* AgCdGaS3 (Cm, no. 8): r²SCAN+rVV10 shear modulus μ 16 GPa, Young's modulus E 45 GPa
* ZrTaSe4 (P2/m, no. 10): r²SCAN shear modulus μ 21 GPa, Young's modulus E 50 GPa